DFT results

crystal; space group; case; theory; remark; result
In4As3Sb; Pmm2, No. 25; S substitutional on As (SAs) (site 2 of 2), 1-in-12 replacement; PBEsol; doubtful; energy of substitution -0.43 eV
InGa4P2N2Sb; Cm; -; r²SCAN; -; "mass density 5.404 g/cm³; nearest-neighbor distance averaged over all atoms 2.135 angstrom; unit-cell parameter a 12.49 angstrom; length of lattice vector b 3.720 angstrom; lattice parameter c 9.247 angstrom; cell angle beta (conventional cell) 120.0 degrees"
ZrCo2Zn; P4/mmm, No. 123; -; OFR2; -; density of electronic states g(E) within roughly 0.4 eV on either side of the Fermi level 0.335 states/eV per atom
lead zirconate; Imma, No. 74; Nb substitutional on Zr (NbZr), 1-in-6 replacement; HSE06; -; "theoretical largest energy gap near the Fermi level 2.997 eV; theoretical energy separation between the highest filled and lowest empty states 0.000 eV"
HfMnRhGe; F-43m; -; HSE06; -; volume per atom 14.4 A^3/atom
Sc2LiAlGa; Pmc21, No. 26; -; PET-OMAD-S (machine-learned potential); -; formation energy from the elements -0.35 eV/atom
Ba6PtAu2Zn; R3, No. 146; neutral Ba vacancy (VBa) (site 1 of 2), 30-atom host supercell, chemical potentials taken from the elemental phases; PBEsol; -; E_form 1.39 eV
Ta2AuAl; P4mm; (110) surface, 8.0 Å film; HSEsol; -; electron work function 4.55 eV
Na2BrCl; P4/mmm, No. 123; -; PBEsol; -; "mass density 2.768 g/cm³; nearest-neighbor distance averaged over all atoms 2.890 angstrom; average nearest-neighbor distance around Cl (CN = 6) 2.892 angstrom; average nearest-neighbor distance around Br (CN = 6) 2.892 angstrom"
TiCo2NiSi2; P21/m, No. 11; (010) surface plane, 7.3 Å thin film; LDA; -; density of electronic states g(E) within roughly 0.2 eV on either side of the Fermi level 0.735 states/eV per atom
Sc4InAl; P-6m2, No. 187; -; MACE-MPA-0 (machine-learned potential); without LO-TO splitting; maximum zone-center phonon frequency (no LO-TO splitting) 262 cm-1
Cu2SnBi; P-3m1, No. 164; (10-10) surface plane, 7.3 Å thin film; SOGGA; -; density of electronic states g(E) within roughly 0.2 eV on either side of the Fermi level 0.334 states/eV per atom
Pd5Zn2Si; Pbam; (100) surface, 5.4 Å film; HSE12s; -; density of electronic states g(E) within roughly 0.2 eV on either side of the Fermi level 0.315 states/eV per atom
Cu2FeGeSe4; Fmm2, No. 42; -; r²SCAN; -; "density of electronic states g(E) within roughly 0.4 eV on either side of the Fermi level 0.117 states/eV per atom; largest on-site spin moment 3.353 Bohr magnetons"
chalcopyrite silver indium telluride; -; Au substitutional on Ag (AuAg), 1-in-8 replacement; HSE06; doubtful: it includes the strain energy of another functional's geometry; energy of substitution 0.34 eV
Mg3YSc3; -; (0001) thin film, ~13 Å thick, indexed on the ordered crystal's axes, outermost Mg replaced by Zn; r²SCAN; -; electron work function 3.39 eV